DFT results

Formula & Symmetry & Theory & Mean nearest-neighbour (NN) distance of silicon for a coordination number of 8 [Å] & Mean nearest-neighbour (NN) distance of germanium for a coordination number of 8 [Å] \\
\hline
ordered PtSi0.25Ge0.75 & Pm & DFT-PBEsol & 2.639 & 2.680 \\